Calculated properties

Compound & Symmetry & Functional & Result \\
\hline
TiTaWAl & Pmmm & DFT-HSE06 & DOS near E$_{F}$ (about ±0.2 eV) 0.613 states/eV per atom; average band velocity magnitude at E$_{F}$ 3.635 10⁵ m/s \\
In$_{3}$AlGa$_{2}$P$_{6}$ & C2/m & DFT-r2SCAN & ΔH$_{f}$ -0.10 eV/atom \\
RuPt$_{5}$ & Cmmm & r2SCAN+rVV10 & ΔH$_{f}$ 0.02 eV/atom \\
BeZnS$_{2}$ & P-4m2 & PET-OMat-S (machine-learned potential) & B$_{0}$ 80 GPa \\